Calculated properties

Formula & Space group & System & Functional & Remark & Result & measured \\
\hline
ordered Zr$_{0.75}$Ti$_{0.25}$As & P3m1 & - & r2SCAN & - & density of states within about 0.2 eV of the Fermi energy 0.359 states/eV per atom & - \\
CrZn & P4/nmm & - & HSE06 & - & density of states within about 0.2 eV of the Fermi energy 0.407 states/eV per atom; average v$_{F}$ 4.738 10⁵ m/s & - \\
La$_{3}$RuGa & Fmmm & - & PBEsol & - & density of states within about 0.2 eV of the Fermi energy 0.741 states/eV per atom & - \\
MnS2 & P63mc & -1.2% biaxial strain in the (0001) plane & rev-vdW-DF2 & - & density of states within about 0.2 eV of the Fermi energy 0.498 states/eV per atom; DOS spin polarization near E$_{F}$ -11.91 %; highest spin moment of any atom 2.690 μB; magnetocrystalline anisotropy energy (MAE, easy axis positive) -0.021 meV/atom; E$_{MCA}$/V (easy axis positive) -0.198 MJ/m³; orbital moment m$_{orb}$ of the most strongly magnetic element 0.000 μB & unstrained MnS2 (pyrite, Pa-3): ordered moment 5 μB (for Mn) \\
MgAu$_{2}$Ga & Fm-3m & +2.4% biaxial strain parallel to (001) & GW (G0W0@PBEsol) & - & density of states within about 0.2 eV of the Fermi energy 0.264 states/eV per atom & - \\
YSn$_{2}$ & Cmcm & +2.4% biaxial strain parallel to (001) & r2SCAN & - & density of states within about 0.2 eV of the Fermi energy 0.452 states/eV per atom; strain energy 9.399 meV/atom; average in-plane stress (tensile positive) 2.249 GPa & - \\
Sr$_{4}$AuCd$_{3}$ & Pmm2 & - & HSE06 & - & density of states within about 0.2 eV of the Fermi energy 0.680 states/eV per atom & - \\
Ru2Ge & P-62m & - & PBEsol & - & density of states within about 0.2 eV of the Fermi energy 0.885 states/eV per atom; shear modulus (VRH average) 85.79 GPa; VRH-averaged elastic modulus E 230.9 GPa; C$_{11}$ 354.6 GPa; C$_{12}$ 242.6 GPa; C$_{13}$ 173.5 GPa & - \\
Ti$_{3}$NbCN$_{2}$ & Imm2 & constrained to the Hf$_{3}$NbCN$_{2}$ lattice & r2SCAN & - & density of states within about 0.2 eV of the Fermi energy 0.597 states/eV per atom & - \\
YPd$_{5}$Al$_{2}$ & I4/mmm & at 15 GPa & LAK & - & density of states within about 0.2 eV of the Fermi energy 0.235 states/eV per atom & - \\
RhNiAgAl$_{3}$ & Amm2 & - & vdW-DF & - & density of states within about 0.2 eV of the Fermi energy 0.357 states/eV per atom & - \\
MnCoPd2 & C2/m & - & LDA & - & density of states within about 0.2 eV of the Fermi energy 1.155 states/eV per atom; average v$_{F}$ 2.646 10⁵ m/s; DOS spin polarization near E$_{F}$ -15.60 %; highest spin moment of any atom 3.334 μB & - \\
HfPd$_{2}$Cu & P4/mmm & - & r2SCAN & - & density of states within about 0.2 eV of the Fermi energy 0.796 states/eV per atom; average v$_{F}$ 2.909 10⁵ m/s & - \\
LaCuP & P6$_{3}$/mmc & constrained to the LaPdP lattice & WC & - & density of states within about 0.2 eV of the Fermi energy 0.881 states/eV per atom & - \\
MgCrFe2B4 & Pmmm & - & SOGGA & - & density of states within about 0.2 eV of the Fermi energy 0.401 states/eV per atom; DOS spin polarization near E$_{F}$ 5.81 %; highest spin moment of any atom 1.092 μB & - \\
Zr6ZnBi2 & P-62m & - & LDA & - & density of states within about 0.2 eV of the Fermi energy 0.584 states/eV per atom & - \\
NpCuSbO & P4/nmm & +1.8% shear strain between [110] and [001] & WC & - & density of states within about 0.2 eV of the Fermi energy 1.528 states/eV per atom; DOS spin polarization near E$_{F}$ 86.91 %; highest spin moment of any atom 3.185 μB & - \\
ordered TiIn$_{0.8}$Ga$_{0.2}$ & P4/mmm & -3% axial strain in the [110] direction & PBEsol & - & density of states within about 0.2 eV of the Fermi energy 0.805 states/eV per atom; strain energy 5.348 meV/atom; applied uniaxial stress (σ > 0 for tension) -3.023 GPa & - \\
PtLi$_{8}$ & I4/mmm & - & PBEsol & - & density of states within about 0.2 eV of the Fermi energy 0.399 states/eV per atom & - \\
In$_{4}$NAs$_{3}$ & Pmm2 & - & PBEsol & - & density of states within about 0.2 eV of the Fermi energy 0.051 states/eV per atom & - \\
Fe$_{4}$AlSi$_{3}$ & P4/mmm & -2.4% biaxial strain parallel to (100) & PBEsol & - & density of states within about 0.2 eV of the Fermi energy 0.415 states/eV per atom; strain energy 21.25 meV/atom; average in-plane stress (tensile positive) -14.27 GPa & - \\
NiPd$_{4}$Se & C2/m & - & PBEsol & - & density of states within about 0.2 eV of the Fermi energy 0.890 states/eV per atom & - \\
niobium gallium carbide MAX phase & P6$_{3}$/mmc & -0.5% axial strain in the [0001] direction & LDA & - & density of states within about 0.2 eV of the Fermi energy 0.440 states/eV per atom & - \\
SrPd$_{2}$In & Pmma & (001)-plane biaxial strain: +2%, cell clamped out of plane & r2SCAN & - & density of states within about 0.2 eV of the Fermi energy 0.388 states/eV per atom; strain energy 7.930 meV/atom; average in-plane stress (tensile positive) 2.727 GPa & - \\
3R-tantalum disulfide & - & -1% biaxial strain parallel to (0001) & r2SCAN+D3(BJ) & - & density of states within about 0.2 eV of the Fermi energy 0.725 states/eV per atom; average v$_{F}$ 2.778 10⁵ m/s; strain energy 3.535 meV/atom; average in-plane stress (tensile positive) -2.904 GPa & - \\
Ta$_{6}$FeP$_{2}$ & P-62m & - & PBEsol & - & density of states within about 0.2 eV of the Fermi energy 0.702 states/eV per atom & - \\
PbZnTe$_{2}$ & R-3m & at 1.5 GPa & LDA & - & density of states within about 0.2 eV of the Fermi energy 0.257 states/eV per atom; average v$_{F}$ 6.863 10⁵ m/s & - \\
SnGe3C & Imm2 & - & r2SCAN & - & density of states within about 0.2 eV of the Fermi energy 0.168 states/eV per atom & - \\
VTiTaGe$_{3}$ & Imm2 & - & vdW-DF-cx & - & density of states within about 0.2 eV of the Fermi energy 0.828 states/eV per atom & - \\
In$_{3}$SnBi & P2$_{1}$/m & - & optB86b-vdW & doubtful & density of states within about 0.2 eV of the Fermi energy 0.395 states/eV per atom & - \\
TiZr2Se3Te2S & Cm & - & OFR2 & - & density of states within about 0.2 eV of the Fermi energy 0.224 states/eV per atom & - \\
Mn$_{5}$NiCu$_{4}$ & P3m1 & - & PBEsol & not the ground state & density of states within about 0.2 eV of the Fermi energy 1.178 states/eV per atom & - \\